Computed values

| compound | case | functional | remark | energy of reaction of ½N2 with the oxygen vacancy of charge 0 to give a filled site of charge -1 (Fermi level at the bottom of the conduction band, negative if energetically favourable) [eV] | energy of reaction of ½N2 with the oxygen vacancy of charge +2 to give a filled site of charge -1 (Fermi level at the bottom of the conduction band, negative if energetically favourable) [eV] |
|---|---|---|---|---|---|
| amorphous InGaZnO4 (quenching rate = 3 K/ps) with one O atom replaced by N | at an O site originally bonded to Zn at 1.96 Å, Ga at 2.02 Å, In at 2.19 Å, In at 2.26 Å | DD-PBE0 | a learned potential made the glass; not checked against measurements, and a related check on crystals missed; one site in one model | -0.87 | -1.01 |